PbGe2Si5 (Cm), on the lattice of Sn2PbSi5 | HISS | calculated bandgap energy: 0.60 eV